compound & system & method & remark & isotropic hyperfine constant a(²⁹Si) [MHz] & ²⁹Si anisotropic HFCC A_aniso (A∥ = A_iso + 2A_aniso) [MHz] \\
\hline
4H-SiC & Sc_Si-v_C associate, 4H polytype, charge -2, spin 1/2, on the hexagonal site of C and the quasi-cubic site of Si, about Cs symmetry, nucleus: Si with 3 C at 1.91 to 1.92 Å, 2.67 Å from the atom with the most spin & PBEsol on HSE06 geometries & the isotropic part lacks core polarization & 16.6 & 0.57 \\